Computed values

an independent-particle absorption spectrum (r2SCAN+rVV10, shifted to HSE06's gap) predicts that Mg2IrH5 (Cmcm, No. 63) (gap: HSE06, wavelength: 589, thickness: 500) has a calculated absorption onset relative to the band gap of 1.71 eV, a difference in optical absorption threshold between polarizations of 1.51 eV, an optical absorption coefficient α at 589 nm of 0.64 per μm, a photovoltaic efficiency limit for an absorber thickness of 500 nm of 13.0 %, a n(589 nm) of 2.57 and a birefringence Δn at 589 nm of 0.344.

an independent-particle absorption spectrum (r2SCAN+rVV10, shifted to HSE06's gap) gives RbAu2Br6Cl (Cc, No. 9) (gap: HSE06, wavelength: 589, thickness: 500) a calculated absorption onset relative to the band gap of 0.10 eV, a difference in optical absorption threshold between polarizations of 0.06 eV, an optical absorption coefficient α at 589 nm of 9.02 per μm, a photovoltaic efficiency limit for an absorber thickness of 500 nm of 26.5 %, a n(589 nm) of 3.03 and a birefringence Δn at 589 nm of 1.060.